Computed values

r2SCAN+rVV10 gives the reaction Si-O + H2 → Si-H + H-O of one molecule with one Si-O bond in porous organosilicate glass (SiCOH) with a CH3:Si ratio of 2:3 (Si27C18O45H54 model) (at one 1.64 Å bond picked for a low transition state and for a low product, with the attacked Si bonded to 3 O and 1 C, and the leaving O to 2 Si at an angle of 128° to the bond, with the molecule beside it, before it reacts) (remark: the glass is a bond-switching model) a Bader charge on the attacked Si atom of 3.14 e, a Bader charge on the leaving O atom of -1.64 e, a Bader charge of the molecule's attacking hydrogen of -0.02 e and a Bader charge of the transferred hydrogen of 0.02 e.